formula & space group & functional & remark & result \\
\hline
HfGeTe & P4/nmm, tetragonal & r2SCAN+rVV10 & - & intraband plasma frequency 3.62 eV; Fermi velocity v$_{F}$ (rms) 7.87 ×10⁵ m/s; ρλ 31.6 ×10⁻¹⁶ Ω m²; smallest intraband plasma frequency 1.26 eV; maximum plasma frequency 4.34 eV; ρλ along the most favorable axis 22.6 ×10⁻¹⁶ Ω m² \\
InNi$_{4}$Yb$_{7}$Ge$_{12}$ & P4/m, tetragonal & DFT (r2SCAN) & - & perceptual lightness L* 77; CIELAB red-green coordinate a* 0.00; b* value -1; CIELAB chroma 1 \\
AgIrSc$_{4}$ & F$\bar{4}$3m, cubic & DFT (r2SCAN) & - & intraband plasma frequency 1.24 eV; Fermi velocity v$_{F}$ (rms) 1.13 ×10⁵ m/s; ρλ 39.6 ×10⁻¹⁶ Ω m² \\
Sn$_{2}$IrTi$_{8}$ & Immm, orthorhombic & DFT (r2SCAN) & - & intraband plasma frequency 1.48 eV; Fermi velocity v$_{F}$ (rms) 1.33 ×10⁵ m/s; ρλ 32.4 ×10⁻¹⁶ Ω m²; smallest intraband plasma frequency 1.06 eV; maximum plasma frequency 1.69 eV; ρλ along the most favorable axis 26.4 ×10⁻¹⁶ Ω m² \\
CuYCaS$_{3}$ & Cmcm, orthorhombic & DFT (r2SCAN) & - & energy above the ground-state hull 0.0 meV per atom; cohesion energy 5.06 eV atom⁻¹; theoretical density 3.87 g/cm³ \\
PdBa$_{2}$TeO$_{6}$ & C2/m, monoclinic & DFT (r2SCAN) & - & Bader partial charge averaged over Ba sites 1.63 e; Bader partial charge averaged over Pd sites 1.01 e; Bader partial charge averaged over Te sites 3.34 e; Bader partial charge averaged over O sites -1.27 e \\
CsCl-type lead selenide & - & r2SCAN+rVV10 & - & average QTAIM atomic volume of Pb 24.0 Å^3; average QTAIM atomic volume of Se 28.3 Å^3 \\
PdZr & Pmma, orthorhombic & DFT (r2SCAN) & - & bandwidth of hyperbolic dispersion 0.00 eV; mean imaginary part of the interband dielectric function from 800 to 2500 nm 37 \\
Al$_{4}$Fe$_{8}$C & Pmm2, orthorhombic & DFT (r2SCAN) & - & Fe 3d PDOS at E$_{F}$ (states/eV/Fe atom) 0.62; Al 3p PDOS at E$_{F}$ (states/eV/Al atom) 0.20; C 2p PDOS at E$_{F}$ (states/eV/C atom) 0.14 \\
Tl$_{2}$CsSbCl$_{6}$ & R3, rhombohedral & hybrid DFT (HSE06) & - & calculated bandgap 3.85 eV \\
AuICl$_{4}$ & C2/c, monoclinic & r2SCAN+rVV10 & - & Bader partial charge averaged over Au sites 0.83 e; Bader partial charge averaged over I sites 0.47 e; Bader partial charge averaged over Cl sites -0.33 e \\
erbium stannate & Fd$\bar{3}$m, cubic & DFT (r2SCAN) & - & O 2p orbital occupancy per atom 5.0; occupied O 2p band centre relative to the VBM -2.16 eV \\
La$_{3}$SrTe$_{4}$ & Cmmm, orthorhombic & r2SCAN+rVV10 & metallic, and in good metals electrons carry most of the heat & B/G 1.99; longitudinal sound velocity 3.84 km/s; transverse speed of sound 2.10 km/s; Debye-averaged speed of sound 2.35 km/s; Debye temperature 215 K; amorphous limit of the lattice thermal conductivity 0.42 W/(m K) \\
Co$_{2}$Nb$_{4}$N & Fd$\bar{3}$m, cubic & r2SCAN with spin–orbit coupling & - & orbital moment of Co for a-axis magnetisation 0.086 μ_B \\
Al$_{4}$GaPt$_{3}$La$_{2}$ & P$\bar{4}$m2, tetragonal & DFT (r2SCAN) & - & Bader partial charge averaged over La sites 1.59 e; Bader partial charge averaged over Pt sites -2.94 e; Bader partial charge averaged over Ga sites -0.99 e; Bader partial charge averaged over Al sites 1.66 e \\
CuSr$_{2}$O$_{2}$IBr & I4mm, tetragonal & r2SCAN+rVV10 & - & CBM effective mass 1.10 m₀ \\